DFT results

Compound; Symmetry; Case; Functional; Remark; ΔE_sub [eV]
monoclinic La2CoGe2 (lanthanum cobalt germanide); C2/m, monoclinic; Y dopant on a La site (Y_La) (11-fold site), 1/12 substitution; r2SCAN+SOC; doubtful: it includes the strain energy of another functional's geometry; 0.12
WMo2VTe8; P-6m2; Cr substituting for W, 1 in 4; rVV10; -; 0.07
tetragonal Zr-Pt-Ga compound Zr2PtGa2; P4/mbm, tetragonal; Nb dopant on a Zr site (Nb_Zr), 1/12 substitution; HSE06; -; 1.09
monoclinic Ca-Mg-Ga compound Ca6MgGa; C2/m, monoclinic; Al dopant on a Ga site (Al_Ga), 1/4 substitution; PET-OMat-S (machine-learned potential); -; 0.49
YSc2Pd4Zn; R-3m; In substituting for Zn, 1 in 4; MACE-MPA-0 (machine-learned potential); -; -0.17
hexagonal Ca5Ir3O12 (calcium iridium oxide); P-62m, hexagonal; Na dopant on an Ir site (Na_Ir), 1/6 substitution; LDA; doubtful: it includes the strain energy of another functional's geometry; 1.62
monoclinic Ir-Ga compound Ir2Ga; P2/m, monoclinic; Pd dopant on an Ir site (Pd_Ir) (next to 6 Ga and 7 Ir), 1/16 substitution; MACE-MPA-0 (machine-learned potential); -; -0.45
tetragonal InSb2O4Br; P4/mmm, tetragonal; Cl dopant on a Br site (Cl_Br), 1/4 substitution; r2SCAN; -; -0.33
InGa3P3As; Cm; Si substituting for P (site 2 of 4), 1 in 12; PBEsol; doubtful: it relaxed to a cell whose proportions differ from the given one's by over 8%; 1.60
orthorhombic BaPd3Ge (barium palladium germanide); Imma, orthorhombic; Ga dopant on a Ge site (Ga_Ge), 1/6 substitution; r2SCAN+rVV10; -; -0.01
AgNO3; P21212; Cd substituting for Ag, 1 in 8; PET-OMat-S (machine-learned potential); -; -0.91
trigonal Zr2Ni12Si7 (zirconium nickel silicide); P-3, trigonal; Cu dopant on a Si site (Cu_Si) (6-fold site), 1/14 substitution; r2SCAN; -; 1.63
Zr2Ta2MoC5; Cm; Nb substituting for Ta (site 1 of 2), 1 in 6; PET-OMAD-S (machine-learned potential); -; 0.12
Tl4Br3At; Cmmm; Pb substituting for Tl (next to 2 At and 4 Br), 1 in 16; r2SCAN-L; doubtful: it includes the strain energy of another functional's geometry; 1.40
G-phase Ti6Ni7Al16; -; Zn dopant on an Al site (Zn_Al) (12-fold site), 1/16 substitution; HSE06; -; 0.65
Zr2Ti3NbN6; P3m1; Hf substituting for Zr (site 1 of 2), 1 in 8; PET-OMat-S (machine-learned potential); -; -0.16
trigonal ZrSSe; P3m1, trigonal; As dopant on a Se site (As_Se) (site 5 of 5), 1/15 substitution; LDA; doubtful: it includes the strain energy of another functional's geometry; 1.94
orthorhombic ordered Ta5Ge2.5Si0.5; F222, orthorhombic; W dopant on a Ta site (W_Ta) (4-fold site), 1/20 substitution; r2SCAN+D3(BJ); -; 0.98
monoclinic Ag4CdGe2S7; Cc, monoclinic; Sn dopant on a Ge site (Sn_Ge) (site 2 of 2), 1/4 substitution; PBEsol; -; -0.03
orthorhombic hafnium pentatelluride; Cmcm, orthorhombic; Bi dopant on a Hf site (Bi_Hf), 1/6 substitution; r2SCAN+rVV10; doubtful; 3.51
ScAlO3 perovskite; Pnma; Sr substituting for Sc, 1 in 8; PBEsol; -; 4.86
tetragonal Ba-Pt-Sn compound Ba3Pt4Sn4; I-42m, tetragonal; La dopant on a Ba site (La_Ba), 1/9 substitution; PBEsol; -; -0.24
rhombohedral barium hydride nitride; R3m, rhombohedral; P dopant on a N site (P_N), 1/7 substitution; HSE06; doubtful: it includes the strain energy of another functional's geometry; -0.73
CuAl2O4; I41/amd; Au substituting for Cu, 1 in 4; PET-OMat-S (machine-learned potential); -; 2.83
rhombohedral Hf2ZrN2 (hafnium zirconium nitride); R3m, rhombohedral; C dopant on a N site (C_N) (next to 3 Hf and 3 Zr), 1/14 substitution; PET-MAD-S 1.6 (machine-learned potential); -; 1.47
tetragonal Ga2Se2Te; I4_1md, tetragonal; Hg dopant on a Ga site (Hg_Ga), 1/16 substitution; SevenNet-0 (machine-learned potential); -; 1.05
MgCu2SnSe4; I-4; Bi substituting for Sn, 1 in 4; r2SCAN+rVV10; -; 1.02
Sc3GeS2; P-3m1; Co substituting for Ge, 1 in 4; MACE-MPA-0 (machine-learned potential); -; 1.90
tetragonal Y-Pt-Cu-Ga compound YPtCuGa2; P4/nmm, tetragonal; Au dopant on a Pt site (Au_Pt), 1/6 substitution; r2SCAN; -; 0.90
HfCu2Al; P63/mmc; Si substituting for Al, 1 in 8; PET-MAD-S 1.6 (machine-learned potential); -; 0.07
hexagonal pentatitanium trisilicide; -; Li dopant on a Ti site (Li_Ti) (15-fold site), 1/20 substitution; r2SCAN; -; 1.70
monoclinic Rh-Ni-Cu-Al compound RhNiCu2Al4; C2, monoclinic; Fe dopant on a Ni site (Fe_Ni), 1/4 substitution; HSE06; -; 1.12